Calculated properties

Task: estimate the r²SCAN+rVV10 result for wurtzite Al$_{0.67}$Sc$_{0.33}$N with 4.17% Si on the cation sublattice and 4.17% C on the anion sublattice (fully relaxed, single Al$_{30}$Sc$_{16}$Si$_2$C$_2$N$_{46}$ SQS, single domain) (remark: this method missed its lab check).
Answer: piezoelectric charge coefficient (d33) 19.9 pm/V, piezoelectric charge coefficient (d31) -7.1 pm/V, piezoelectric charge coefficient (d15) -2.3 pm/V and effective piezoelectric coefficient d33,f of a clamped film along c 11.37 pm/V

Task: estimate the HSE06 hybrid DFT result for wurtzite Zn0.67Mg0.33O with Al on 12.5% of the cation sites and compensating vacancies on 6.25% of the cation sites (stress-free, one quasi-random Zn23Mg16Al6O48 cell, single domain) (remark: the same calculation in r2SCAN+rVV10 missed its lab check).
Answer: piezoelectric charge coefficient (d33) 16.1 pm/V, piezoelectric charge coefficient (d31) -6.6 pm/V, piezoelectric charge coefficient (d15) -8.2 pm/V and effective piezoelectric coefficient d33,f of a clamped film along c 9.10 pm/V